Within RPBE, interstitial C at the (8 -9 1 5)/(4 -3 -1 -15) asymmetric grain boundary (86°) of hcp Ru (MLIP stability rank 8/84 (rank 1 most stable), solute coverage 0.97 atoms/nm²) (remark: not checked against measurements) is found to have an E_seg relative to the most stable site in bulk Ru (negative if bound) of -0.97 eV.